Simulation summary

tetragonal TiRuRh2 (space group P4/mmm, no. 123) (in the unit cell of TiRuNi2) was studied in DFT (r2SCAN), where its density of states within about 0.2 eV of the Fermi level equals 0.938 states/eV per atom, its mean Fermi velocity equals 4.401 10⁵ m/s, its Drude plasma energy (mean over directions) equals 7.272 eV, its Drude plasma energy (in the basal plane) equals 7.079 eV, its Drude plasma energy (along c) equals 7.644 eV and its resistivity times mean free path, ρλ (mean over directions) equals 5.285 10⁻¹⁶ Ω m².
monoclinic RbBe2F5 (space group C2, no. 5) (under +1.5% shear between [010] and [100]) was studied in hybrid DFT (HSE06), where its theoretical smallest direct gap equals 9.619 eV.
orthorhombic Mo2B3 (space group Imm2, no. 44) was studied in SevenNet-l3i5 (machine-learned potential), where its shear modulus (Hill average) equals 127.8 GPa, its Young's modulus (Hill average) equals 335.9 GPa, its Poisson's ratio (Hill average) equals 0.315, its longitudinal speed of sound in a polycrystal equals 7.922 km/s, its transverse speed of sound in a polycrystal equals 4.120 km/s and its elastic Debye temperature equals 639.3 K.
Within hybrid DFT (HSE06), tetragonal SrAl2S4 (space group I422, no. 97) (+0.8% (110) biaxial strain) is found to have a volume of 23.9 Å³ per atom.
Within hybrid DFT (HSE06), tetragonal Rb3AgMg4Sb4 (space group I4mm, no. 107) is found to have a mean electron mass of 0.22 electron masses.
orthorhombic MgCd2Se3 (space group Cmc2_1, no. 36) (-1% (001) biaxial strain) was studied in PET-OMAD-S (machine-learned potential), where its volume equals 27.2 Å³ per atom.
monoclinic LaGe (space group P2_1/m, no. 11) was studied in BEEF-vdW, where its density of states within about 0.4 eV of the Fermi level equals 0.840 states/eV per atom.
tetragonal Mo2Ni4Al3Ga3 (space group I4/mmm, no. 139) was studied in BEEF-vdW, where its energy of formation equals -0.34 eV per atom.